Simulation summary

PBEsol run on tungsten diselenide, point defect Ga_W in a sheet, 1 in 12 finished: unit cell dimension a = 3.305 Å, thickness t measured between outermost atomic centres = 3.378 Å, average nearest-neighbor distance at the 6-coordinate dopant site = 2.590 Å, per-atom area change ΔA/A0 = 2.145 %
vdW-DF-C09 run on orthorhombic lanthanum tantalate, (010) face, 15.0 Å film finished: valence band maximum below the vacuum level = 6.09 eV
r2SCAN run on orthorhombic Ta2AsP (Imm2, No. 44), (010) face, 5.1 Å film finished: work function φ = 4.62 eV
PBE+D3(BJ) run on trigonal TiSn2Se6 (P-3m1, No. 164), point defect Li_i^{×}, 36-atom cell, from the pure elements finished: formation energy = -1.83 eV
r2SCAN run on fluorite-type niobium dihydride (Fm-3m, No. 225), point defect C_H, 1 in 16 finished: substitution energy = 1.68 eV
PBEsol run on monoclinic Al2Ga3As5 (Cm, No. 8), point defect Ti_Al (site 2 of 2), 1 in 6 (remark: doubtful: the moment doesn't fit the electron count, so bands are partly filled on this k-mesh) finished: total magnetization of the cell = 0.806 μB, highest spin magnetic moment among all atomic sites = 0.648 μB
r2SCAN run on hexagonal NbPbS2 (P6_3/mmc, No. 194) finished: D(E) averaged from about 0.4 eV below to about 0.4 eV above EF = 0.311 states/eV per atom
PBE run on tetragonal Hf2Zr4Ni3Pt3Ge6 (P-4m2, No. 115) (remark: doubtful: it includes the strain energy of another functional's geometry) finished: formation energy from the elements = -0.87 eV per atom
LDA run on rhombohedral Ga2PAs (R3m, No. 160), (11-20) face, 7.8 Å film finished: valence band maximum below the vacuum level = 5.30 eV
optB88-vdW run on monoclinic InSn (C2/m, No. 12), (010) face, 8.2 Å film finished: work function φ = 4.07 eV
PET-OMat-S (machine-learned potential) run on trigonal MnNiSeTe (P3m1, No. 156), (11-20) face, 7.8 Å film finished: surface energy = 0.24 J m-2
PBEsol run on trigonal TiMoN2 (P-3m1, No. 164), (10-10) face, 7.4 Å film (remark: doubtful: it includes the strain energy of another functional's geometry) finished: surface energy = 2.34 J m-2
r2SCAN run on monoclinic titanium orthosilicate (C2, No. 5) (remark: doubtful) finished: hole effective mass mh* harmonically averaged over directions = 1.727 m₀
LDA run on Sb6STe8 (P-1), neutral Te interstitial, 30-atom cell, from the pure elements (remark: doubtful: it includes the strain energy of another functional's geometry) finished: formation energy = 1.87 eV
PBE run on monoclinic Y2Sc3AlN6 (C2/m, No. 12), (010) face, 14.6 Å film finished: calculated band gap Eg = 0.49 eV
PBE run on triclinic Ru3Ga4 (P-1, No. 2), point defect V_Ru^{×} (10-fold site), 35-atom cell, Ga-rich (remark: doubtful: it includes the strain energy of another functional's geometry) finished: formation energy = 0.15 eV